According to r²SCAN+rVV10, parallel bilayer GaSe sliding from the AbbA BccB to the AbbA CaaC configuration (biaxial strain ε = +4%, site order: bottom to top, uppercase = anion) (remark: not checked against measurements) has an EDW (shear wall, FK model) of 0.692 eV/nm, a line energy of a tensile domain wall in the Frenkel-Kontorova model of 1.079 eV/nm and a width of a tensile domain wall in the Frenkel–Kontorova model of 6.00 nm. According to r²SCAN+rVV10, a parallel bilayer of MoGe2N4 sliding from AbBcBbA BcCaCcB to AbBcBbA CaAbAaC stacking (sites lettered from the bottom, anions in capitals) (remark: not checked against measurements) has an EDW (shear wall, FK model) of 1.726 eV/nm, a line energy of a tensile domain wall in the Frenkel-Kontorova model of 2.959 eV/nm and a width of a tensile domain wall in the Frenkel–Kontorova model of 9.86 nm. According to DFT-LDA, a bilayer of ZrSSe (Se-Zr-S from the bottom) on ZrSSe (S-Zr-Se from the bottom) sliding from AbC AcB to AbC BaC stacking (sites lettered from the bottom, anions in capitals) (remark: not checked against measurements) has an EDW (shear wall, FK model) of 0.676 eV/nm, a line energy of a tensile domain wall in the Frenkel-Kontorova model of 1.069 eV/nm and a width of a tensile domain wall in the Frenkel–Kontorova model of 6.53 nm. According to DFT-LDA, a bilayer of H-WSTe (S-W-Te from the bottom) on H-WSTe (Te-W-S from the bottom) sliding from AbA BcB to AbA CaC stacking (bottom-up stacking notation, uppercase anions) (remark: not checked against measurements) has an EDW (shear wall, FK model) of 1.105 eV/nm, a line energy of a tensile domain wall in the Frenkel-Kontorova model of 1.711 eV/nm and a width of a tensile domain wall in the Frenkel–Kontorova model of 5.76 nm. According to rev-vdW-DF2, a bilayer of SnSSe (Se-Sn-S from the bottom) on SnSSe (S-Sn-Se from the bottom) sliding from AbC AcB to AbC BaC stacking (bottom-up stacking notation, uppercase anions) (remark: not checked against measurements; sensitive to the choice of valence shells) has an EDW (shear wall, FK model) of 0.761 eV/nm, a line energy of a tensile domain wall in the Frenkel-Kontorova model of 1.236 eV/nm and a width of a tensile domain wall in the Frenkel–Kontorova model of 5.29 nm. According to optB86b-vdW, a MoSi₂N₄ homobilayer, layers parallel, sliding from AbBcBbA BcCaCcB into AbBcBbA CaAbAaC stacking (under 1 GPa of vertical compressive stress, atomic planes lettered upward, capitals mark anions) (remark: not checked against measurements) has an EDW (shear wall, FK model) of 1.742 eV/nm, a line energy of a tensile domain wall in the Frenkel-Kontorova model of 2.921 eV/nm and a width of a tensile domain wall in the Frenkel–Kontorova model of 10.66 nm. At the optB86b-vdW level, a bilayer of GaSe-type In2SSe (S-In-In-Se from the bottom) on GaSe-type In2SSe (Se-In-In-S from the bottom) sliding from AbbA BccB to AbbA CaaC stacking (sites lettered from the bottom, anions in capitals) (remark: not checked against measurements; sensitive to the choice of valence shells) shows an EDW (shear wall, FK model) of 0.707 eV/nm, a line energy of a tensile domain wall in the Frenkel-Kontorova model of 1.177 eV/nm and a width of a tensile domain wall in the Frenkel–Kontorova model of 5.14 nm. At the DFT-LDA level, an antiparallel bilayer of CdI₂-type CaBr₂ sliding from AbC AcB to AbC BaC stacking (bottom-up stacking notation, uppercase anions) (remark: not checked against measurements) shows an EDW (shear wall, FK model) of 0.394 eV/nm, a line energy of a tensile domain wall in the Frenkel-Kontorova model of 0.619 eV/nm and a width of a tensile domain wall in the Frenkel–Kontorova model of 4.52 nm.